At the PBEsol level, KSePS (Cc) shows a conduction-band effective mass of 0.92 m₀.
At the HSEsol level, Sc2AlN3 (P-3m1, no. 164) (-1.5% biaxial strain in the (0001) plane) shows a theoretical smallest valence-to-conduction band gap at the same k-point of 2.876 eV, a strain energy per atom of 8.834 meV/atom and a mean in-plane stress σ∥ (positive = tensile) of -9.290 GPa.
At the HSEsol level, Cu2SiS3 (Imm2) (on the lattice of Cu2GeS3) shows a theoretical Eg of 1.1 eV. Measurements on unstrained Cu2SiS3 (phase not stated) find a band gap of 2.56 eV.
According to r2SCAN, Y2PdSi (Amm2) has a volume of 23 Å³/atom.
According to mBJ, Ra3SrS4 (Cmmm, no. 65) (remark: doubtful) has an orientationally averaged effective hole mass (harmonic average) of 0.857 m₀.
At the LDA level, Co4Al3Ge (P4/mmm, no. 123) (-3% biaxial strain in the (001) plane) shows a theoretical Eg of 0.0 eV.
According to HSE06, BaMg3La2 (P4/mmm) (-1.5% uniaxial strain along [110]) has an average DOS within approximately ±0.2 eV of the Fermi level of 0.825 states/eV per atom, a strain energy per atom of 1.285 meV/atom and a stress along the uniaxial loading direction (positive for tension) of -0.686 GPa.
At the BLYP level, NaMgBN2 (I-4m2, no. 119) shows a theoretical Eg of 1.9 eV.